Computed values

Within PBEsol+SOC, a Bi-for-Mn substitution in MnK2H6 (space group Fm-3m, #225) (1 in 4) (remark: doubtful: the run may have ended in a false, metastable or unconverged electronic or spin state) is found to have a net magnetic moment of the simulation cell (spin only) of 9.909 Bohr magnetons.

A Zn-for-Bi substitution in trirutile Bi2MgO6 (1 in 8) was studied in PBEsol (remark: doubtful: the moment doesn't fit the electron count, so bands are partly filled on this k-mesh), where its net magnetic moment of the simulation cell (spin only) equals 2.805 Bohr magnetons and its largest atomic spin magnetic moment equals 0.343 Bohr magnetons.

Within r2SCAN, a neutral Sc vacancy (site 2 of 2) in Sc2In3Ga3N8 (space group Cm) (32-atom cell) (remark: doubtful: the cell, or its vacuum, may be too small for this result) is found to have a net magnetic moment of the simulation cell (spin only) of 1 Bohr magnetons and a largest atomic spin magnetic moment of 0.670 Bohr magnetons.

Within r2SCAN, a Nb-for-Mo substitution in MoLa2O6 (space group P21/c, #14) (1 in 4) is found to have a net magnetic moment of the simulation cell (spin only) of 1 Bohr magnetons and a largest atomic spin magnetic moment of 0.259 Bohr magnetons.

A Cs-for-K substitution (12-fold site) in CrK3O8 (space group I-42m, #121) (1 in 6) was studied in r2SCAN, where its net magnetic moment of the simulation cell (spin only) equals 2 Bohr magnetons and its largest atomic spin magnetic moment equals 1.121 Bohr magnetons.

A H-for-O substitution (next to 1 Ti) in K2NiF4-type TiSr2O4 (1 in 20) was studied in r2SCAN (remark: doubtful), where its net magnetic moment of the simulation cell (spin only) equals 0.111 Bohr magnetons and its largest atomic spin magnetic moment equals 0.019 Bohr magnetons.

A neutral Nb vacancy in NbAg2LiSe4 (space group P-42m, #111) (32-atom cell) was studied in SCAN+rVV10, where its net magnetic moment of the simulation cell (spin only) equals 0.993 Bohr magnetons and its largest atomic spin magnetic moment equals 0.109 Bohr magnetons.

Within r2SCAN+D4, an O-for-F substitution in a sheet of CuF3 (1 in 24) is found to have a net magnetic moment of the simulation cell (spin only) of 17 Bohr magnetons and a largest atomic spin magnetic moment of 1.319 Bohr magnetons.